alpha-Sm in R-3m / rev-vdW-DF2 (remark: 4f moments left out) / spin magnetic moment μ$_{S}$ on the samarium atom: 0.00 Bohr magnetons [measured: ordered moment = 0.1 μB (rhombohedral, for Sm)]
rock-salt SmTe in Fm-3m, 4f electrons in the valence / PBE0 / spin magnetic moment μ$_{S}$ on the samarium atom: 5.93 Bohr magnetons